Calculated properties

compound & space group & system & method & remark & result \\
\hline
NiSi & Pnma & randomly placed C atoms on Si sites, 12.0 per 100 lattice sites, or 24% of the Si sites, atoms at rest, averaged over directions & LDA + Kubo-Greenwood on PBEsol geometries & not checked against measurements; many defects may have changed form on relaxing; not fully relaxed & residual resistivity ρ$_{0}$ 112 uOhm cm; ρ$_{res}$/c (c = defect concentration) 9.3 μΩ cm per % of sites \\
amorphous TaN & - & melt-quenched, atoms at rest & PBEsol + Kubo-Greenwood & the same calculation in r2SCAN missed its lab check on glasses; the true value may be far higher, owing to localization; a learned potential made the glass & residual resistivity ρ$_{0}$ 281 uOhm cm \\